Calculated properties

With r2SCAN + Boltzmann transport with a constant mean free path, we obtain for SrPdIn2 (Cmcm) (r2SCAN structure, axes a < c < b) (remark: this method missed its lab check; the bands' parts of the mean Hall coefficient nearly cancel, so unequal scattering could change even its sign) an apparent carrier density 1/(e·abs(⟨R_H⟩)) at 295 K of 4.93 ×10²² cm⁻³ and a Hall mobility at 295 K divided by the mean free path in nm of 0.687 cm²/Vs.
Calculations on atomic O adsorbed on bare RuO2(110) (coverage 0.85 per nm²) with r2SCAN+rVV10 (remark: may include a change of the slab's magnetic state; the slab's magnetism is unchecked; the slab's magnetism is probably much exaggerated) yield a shortest O_ads–Ru_surf bond distance of 1.70 Å.
Calculations on the reaction Al-O + H2O → Al-OH + H-O of one molecule with one Al-O bond in HfAl₂O₅ with an amorphous structure (at one 1.71 Å bond picked for a low transition state, with the attacked Al bonded to 4 O, and the leaving O to 2 Al and 1 Hf at angles of 123° and 128° to the bond, with the molecule beside it, before it reacts) with r2SCAN+rVV10 (remark: a learned potential made the glass; other bonds change too) yield an Al···O separation of the attacked centre and the leaving atom of 1.73 Å, an Al–O distance (attacked atom to the molecule's O) of 2.37 Å, a r(O_mol···H_transferred) of 1.02 Å and a distance of the transferred hydrogen atom from the leaving oxygen atom of 2.73 Å.
Calculations on a single Si-for-Al substitution in the terminating Al plane of RuAl(100) with r2SCAN+rVV10 on rescaled rev-vdW-DF2 geometries (remark: the same calculation in rev-vdW-DF2 missed its lab check on pure metals) yield a reaction energy ΔE for host + Si(s) → Si-substituted host + Al(s) of 0.08 eV and an E_segr from a like site at 5.8 Å depth to this site (negative if exothermic) of 0.50 eV.
With HSE06 ΔSCF on r2SCAN+rVV10 geometries, we obtain for a surface Hf atom (bonded to 6 O, and to N of the adsorbate; 1.3 Å below the adsorbate-free surface's top heavy atom) beside reacted trisilylamine (split into SiH3 (on O) and H6NSi2 (on Hf)) on clean monoclinic HfO₂(1̄11) slab (surface coverage 0.76 nm⁻²) (remark: its lab check passed, but had no case like this; other products may be lower; less sure for a transition metal in a compound) a Hf 4f7/2 chemical shift referenced to the substrate's own Hf 4f7/2 line of -0.25 eV.
Calculations on the reaction Al(CH2CHCH2)I* → Al(CH2CHCH2)* + I* on Al/Ir-terminated IrAl(110) with RPBE//rev-vdW-DF2 (remark: DFT didn't follow the whole path) yield an activation barrier relative to the adsorbed reactant of 0.48 eV.
With CCSD(T)//PBE0-D3(BJ), we obtain for the gas-phase reaction GeMe3(O2CH) → GeHMe3 + CO2 (remark: not checked against measurements) a ΔH_rxn at 298 K of 40.8 kJ mol⁻¹.
Calculations on Sb on Ti's site in tetragonal BaTiO3 (P4mm) with HSE06 (remark: the perfect host is probably unstable at 0 K; a charge may not be stable; this method missed its lab check on levels) yield a zero-phonon line energy E_ZPL for capture of a hole by the defect with charge 0 of 3.14 eV, a lattice relaxation energy for hole capture by the 0 charge state of 0.91 eV, an average phonon energy ⟨ħω⟩ for hole trapping at a defect of charge 0 of 83 meV, a Huang–Rhys factor S (lower bound, hole capture, q = 0) of 11.0, a crossing-point barrier for nonradiative multiphonon hole capture by the center in charge state 0 of 1.37 eV and a PL peak position for radiative hole capture by the 0 charge state of 2.23 eV.